Calculated properties

PtNiSc2 (#123); DFT (r2SCAN); spectral width of the indefinite-permittivity range: 0.00 eV; mean imaginary part of the interband dielectric function from 800 to 2500 nm: 12
Au2AgCa (#123); DFT (r2SCAN); spectral width of the indefinite-permittivity range: 0.00 eV; mean imaginary part of the interband dielectric function from 800 to 2500 nm: 28
AuPtSrSb2 (#11); DFT (r2SCAN); spectral width of the indefinite-permittivity range: 0.00 eV; mean imaginary part of the interband dielectric function from 800 to 2500 nm: 32
Nb2Mo3 (I4/mmm); DFT (r2SCAN); spectral width of the indefinite-permittivity range: 0.00 eV; mean imaginary part of the interband dielectric function from 800 to 2500 nm: 43
In3Ga2 (C2/c); DFT (r2SCAN); spectral width of the indefinite-permittivity range: 0.00 eV; mean imaginary part of the interband dielectric function from 800 to 2500 nm: 85
Zn2Au3Cu2 (#12); DFT (r2SCAN); spectral width of the indefinite-permittivity range: 0.00 eV; mean imaginary part of the interband dielectric function from 800 to 2500 nm: 32
Bi2InAu4Sb (#139); r2SCAN+rVV10; spectral width of the indefinite-permittivity range: 0.00 eV; mean imaginary part of the interband dielectric function from 800 to 2500 nm: 57
Zn2MgSr (#62); DFT (r2SCAN); spectral width of the indefinite-permittivity range: 0.00 eV; mean imaginary part of the interband dielectric function from 800 to 2500 nm: 42